| Crystal | Space group | Method | Vibrational free energy (50 K) [meV/atom] | Vibrational free energy (100 K) [meV/atom] | Vibrational free energy (200 K) [meV/atom] | Vibrational free energy (298 K) [meV/atom] | Vibrational free energy (600 K) [meV/atom] | Vibrational free energy (1000 K) [meV/atom] |
|---|---|---|---|---|---|---|---|---|
| Mn2CaAs2 | P-3m1 | r²SCAN | 30 | 26 | 8 | -21 | -155 | -392 |
| calcite-type iron(III) borate | - | r2SCAN+U | 100 | 100 | 95 | 85 | 23 | -109 |
| ordered Sr0.5Ca0.5O | R-3m | r²SCAN | 47 | 46 | 35 | 14 | -88 | -281 |
| benitoite-type CaKP3O9 | - | r²SCAN | 91 | 89 | 79 | 62 | -20 | -180 |
| Sn2S3 (ditin trisulfide) | P21/m | r2SCAN+rVV10 | 32 | 27 | 7 | -23 | -160 | -400 |
| Ta2VF12 | P-1 | r2SCAN+U+rVV10 | 56 | 53 | 39 | 17 | -90 | -287 |
| O'3-sodium nickel dioxide | C2/m | r2SCAN+U | 66 | 65 | 59 | 45 | -35 | -196 |
| SnCuDy3Se7 | P63 | r²SCAN | 23 | 17 | -9 | -46 | -203 | -471 |
| Sc2S3 (discandium trisulfide) | R-3 | r²SCAN | 42 | 40 | 27 | 5 | -105 | -309 |
| CsRb3Mg2Pb2 | Pm | r²SCAN | 12 | 0.0 | -40 | -91 | -292 | -620 |
| BaBiBO4 (barium bismuth oxyborate) | P21/m | r²SCAN | 73 | 70 | 58 | 38 | -55 | -233 |
| GaReSi | P4/nmm | r²SCAN | 44 | 42 | 29 | 7 | -102 | -304 |
| MgAg2F8 | P21/c | r²SCAN | 53 | 50 | 37 | 15 | -91 | -288 |
| RbSnIO6 | P6322 | r²SCAN | 68 | 66 | 54 | 36 | -56 | -232 |
| Ta2Ba2O7 | Cmcm | r²SCAN | 59 | 57 | 44 | 24 | -75 | -263 |
| ordered Hf0.5Ti0.5S2 | C2/m | r2SCAN+rVV10 | 41 | 38 | 23 | -2 | -119 | -332 |
| ordered Sr0.5Ca1.5Ge | Pmc21 | r²SCAN | 24 | 19 | -4 | -38 | -188 | -446 |
| TaCrBa2O6 | P63/mmc | r2SCAN+U | 60 | 58 | 47 | 28 | -67 | -249 |
| GaScZnO4 | R3m | r²SCAN | 67 | 66 | 58 | 42 | -40 | -205 |
| NiTaTe5 | Cmcm | r2SCAN+rVV10 | 23 | 17 | -7 | -44 | -198 | -463 |
| ordered Mg0.75Hg0.25O | Pmn21 | r²SCAN | 65 | 63 | 53 | 36 | -52 | -224 |
| tetragonal TlSe | I4/mcm | r2SCAN+rVV10 | 13 | 3 | -34 | -82 | -276 | -592 |
| PtSbS | P213 | r²SCAN | 29 | 24 | 4 | -28 | -169 | -414 |
| eta-Ni2W4C | - | r²SCAN | 44 | 41 | 26 | 1 | -116 | -329 |